First-principles data

With r2SCAN meta-GGA, we obtain for a (010)-oriented Pt2MoSi3 surface (Pmc2_1) a work function of 3.7 eV.

Calculations on Hf4Se (I-42d) with r2SCAN meta-GGA yield a shear modulus of 54 GPa and a Young's modulus of 141 GPa.

Calculations on AlCu2BSe4 (I-4) with r2SCAN meta-GGA yield a volume of 19 Å³/atom.

With r2SCAN meta-GGA, we obtain for CuAg2AsO4 (P1) an electronic permittivity by r2SCAN of 6.36.

Calculations on Ag16InAl7B8O32 (I-4) (temperature: 300, carriers: holes, doping: 19) with r2SCAN's bands with HSE06's correction to the gap (without spin-orbit coupling) yield a calculated band gap of the bands used of 1.95 eV.

Calculations on Si3Te4 (R-3m) with r2SCAN+rVV10 yield a net magnetic moment of 0.0 μB/atom.

Calculations on Co5Fe4 (I4/mmm) with r2SCAN meta-GGA yield a mean energy of a set of vacancies of 1.93 eV.

With r2SCAN meta-GGA, we obtain for a (111)-oriented Bi2Au2Ca3 surface (Cmmm) a work function of 3.6 eV.